Computed values

When the (131) surface of NiPSe3 (C2/m) (ending in P over Ni2Se6, from the bulk band edges) is calculated with r2SCAN+rVV10, the E_vac − E_VBM is 5.74 eV.

We ran HSE06 on a (-111)-oriented surface of Bi4P6Se18 (P-1, triclinic) (terminated by 6 Se over Se, from the bulk band edges) and found that its conduction band minimum below the vacuum level is 4.14 eV.

We ran r2SCAN on the (100) surface of rock-salt YbS (Fm-3m) (ending in YbS over YbS) and found that its outward relaxation of surface S atoms relative to the slab center is 0.06 Å and its outward relaxation of surface Yb atoms relative to the slab center is -0.09 Å.

When AsPO4 (Pnma) is calculated with r2SCAN+rVV10, the formation energy is -1.92 eV/atom.

When As on Ge's site next to Ga on Ge's site in rutile GeO2 (P42/mnm) is calculated with HSE06, the total magnetisation (charge state 0) is 0 μ_B.

We ran r2SCAN with HSE06 band edges on N on Al's site in GaAl3N4 (Pmn21) (site 2a at 0 0.83 0.5) and found that its ε(+2/+1) − Ev is 1.18 eV, its Ec − ε(+2/+1) is 3.79 eV, its ε(+1/0) − Ev is 2.38 eV, its Ec − ε(+1/0) is 2.58 eV, its ε(0/-1) − Ev is 2.63 eV and its Ec − ε(0/-1) is 2.34 eV.

When a selenium vacancy in silicon diselenide (I4/mcm, tetragonal) is calculated with r2SCAN+rVV10 with HSE06 band edges, the number of unpaired electrons in the 0 charge state is 0.00 and the number of unpaired electrons in the -1 charge state is 1.

When a (101)-oriented surface of Zr3Pd4Bi2Sb2 (zirconium palladium bismuth antimonide) (I-42m, tetragonal) (terminated by Bi over Pd, from the bulk band edges) is calculated with r2SCAN, the conduction band minimum below the vacuum level is 4.02 eV.

Experimentally, GaAs (F-43m) has a defect level below the conduction band of 0.006 eV (for C, simple donor), a defect level below the conduction band of 5.91 meV (for C, donor) and a defect level above the valence band of 0.027 eV (for C, acceptor). When carbon on the gallium site in zinc-blende gallium arsenide (F-43m, cubic) is calculated with DD-RSH-CAM, the ε(+1/0) − Ev is 1.06 eV, the Ec − ε(+1/0) is 0.47 eV, the ε(0/-1) − Ev is 1.38 eV and the Ec − ε(0/-1) is 0.15 eV.

When YTeI (Pmmn, orthorhombic) is calculated with r2SCAN+rVV10, the calculated band gap is 1.67 eV.

We ran r2SCAN with HSE06 band edges on molybdenum on the vanadium site in ScVO8Se2 (P21/c, monoclinic) and found that its emission FWHM at room temperature for hole capture in charge state 0 is 0.65 eV.

We ran r2SCAN+rVV10 with HSE06 band edges on a hydrogen vacancy in C10H8Cl4O6Pb (C2/c, monoclinic) (Wyckoff site 8f, x = 0.23, y = 0.42, z = 0.75) and found that its number of unpaired electrons in the +1 charge state is 0.00, its number of unpaired electrons in the 0 charge state is 1 and its number of unpaired electrons in the -1 charge state is 0.00.